Calculated properties

SCAN+rVV10 run on Hf3Pd4Ge2Si2 (space group #12), Ta_Hf (13-fold site), 1/9 substitution (remark: doubtful: it includes the strain energy of another functional's geometry) finished: ΔE_sub = 1.8 eV
TM run on PdPb2, thin (100)-oriented layer, with a thickness of about 14 Å (remark: doubtful) finished: average DOS within approximately ±0.2 eV of the Fermi level = 0.542 states/eV per atom
DFT (PBEsol) run on Mg4Sc3Ag (space group P4/mmm), Cd substituting for Sc (14-fold site), 1 in 12 finished: average DOS within approximately ±0.4 eV of the Fermi level = 0.807 states/eV per atom
rMS-RPBEl run on TiPdGe (11-20) surface (space group #187), slab thickness = 4.3 Å (remark: doubtful: it includes the strain energy of another functional's geometry) finished: surface energy = 1.6 J m-2
DFT (PBEsol) run on ordered GaP0.5As0.25Sb0.25 (space group #6), neutral V_Ga (next to 3 P and 1 Sb), 32-atom supercell, referenced to the pure elements finished: formation energy E_f = 2.5 eV
r2SCAN meta-GGA run on ScPdAuZn (110) surface (space group #216), slab thickness = 9.0 Å finished: surface energy = 1.2 J m-2
r2SCAN meta-GGA run on Sr2Cu2ZnO2S2 (space group I4/mmm), Cl substituting for S, 25% Cl finished: unit-cell parameter a = 3.992 angstrom, lattice parameter c = 18.63 angstrom, average bond length at the dopant site (4 nearest neighbors) = 2.904 angstrom, atomic volume change ΔΩ/Ω0 = 4.933 %
HSE06 hybrid DFT run on Ag3TaSe2Te2 (space group #35), P_Te, 1/8 substitution finished: calculated maximum bandgap in the neighbourhood of the Fermi energy = 1.866 eV, calculated HOMO-LUMO gap = 0.000 eV
DFT (PBEsol) run on HfMn2 (space group #194) finished: unit-cell parameter a = 4.832 angstrom, lattice parameter c = 8.025 angstrom, crystal density = 11.80 g cm⁻³, ⟨dNN⟩ = 2.533 angstrom, minimum interatomic distance = 2.354 angstrom; vs experimental value: a = 4.995, c = 8.213 Å (MgZn2 type, X-ray powder diffraction)
SCAN+rVV10 run on CaHfSb2 (space group R-3m) finished: average DOS within approximately ±0.4 eV of the Fermi level = 0.217 states/eV per atom
DFT (PBEsol) run on HfTaMn2 (space group #123) finished: single-crystal elastic constant C12 = 123.1 GPa, single-crystal elastic constant C13 = 120.6 GPa, single-crystal elastic constant C33 = 388.6 GPa, single-crystal elastic constant C44 = 68.74 GPa, largest local magnetic moment (spin contribution) = 0.258 μ_B, isotropic Poisson ratio (VRH) = 0.312
r2SCAN meta-GGA run on OsIn3 (space group #136) finished: onset energy of strong light absorption (abs. coeff. 10/μm) = 1.171 eV, 589 nm reflectivity = 44.78 %, real refractive index (589 nm) = 4.624, imaginary part of the refractive index at 589 nm = 1.367, real refractive index (193 nm) = 1.020, imaginary part of the refractive index at 193 nm = 2.577
r2SCAN meta-GGA run on Hf2Au3 (100) surface (space group #129), slab thickness = 8.8 Å finished: surface energy = 2.0 J m-2
DFT (PBEsol) run on Yb2CN2O2 (space group #164), B_C, 1/4 substitution (remark: doubtful: the run may have ended in a false, metastable or unconverged electronic or spin state) finished: ΔE_sub = 0.6 eV
r2SCAN meta-GGA run on L12 VRh3, Sb_V, 1/8 substitution finished: ΔE_sub = 0.6 eV
GAM run on Zr4PtSi (space group #124), neutral Pt_Zr, 24-atom simulation cell finished: average DOS within approximately ±0.4 eV of the Fermi level = 0.907 states/eV per atom
DFT (PBEsol) run on ScAuGa (space group P-62m), Zn substituting for Ga, 11.1% Zn finished: average DOS within approximately ±0.4 eV of the Fermi level = 0.354 states/eV per atom
r2SCAN meta-GGA run on CaYPd8B2 (space group #162), neutral V_Pd (12-fold site), 36-atom simulation cell finished: average DOS within approximately ±0.4 eV of the Fermi level = 0.290 states/eV per atom
r2SCAN meta-GGA run on Pt7Ag4 (001) surface (space group #12), slab thickness = 20.1 Å finished: ⟨dNN⟩ = 2.719 angstrom, slab thickness between the outermost nuclei = 19.49 angstrom, minimum interatomic distance = 2.649 angstrom
r2SCAN+D3(BJ) run on CaAg2Zn2 (100) surface (space group #139), slab thickness = 8.3 Å (remark: doubtful) finished: average DOS within approximately ±0.2 eV of the Fermi level = 0.451 states/eV per atom
HISS run on MgLaCu2Ga2 (space group P-3m1) finished: calculated VBM–CBM gap = 0.0 eV
PET-MAD-S 1.6 (machine-learned potential) run on Ta2Mo3 (space group #139), neutral V_Mo (14-fold site), Mo-rich environment, 25 atoms per supercell finished: formation energy E_f = 3.6 eV
DFT (PBEsol) run on MgSc2Ir (space group #123) finished: atomic volume = 20 A^3/atom
DFT (PBEsol) run on NiCu4Al2 (010) surface (space group #8), slab thickness = 5.4 Å (remark: doubtful) finished: average DOS within approximately ±0.2 eV of the Fermi level = 0.373 states/eV per atom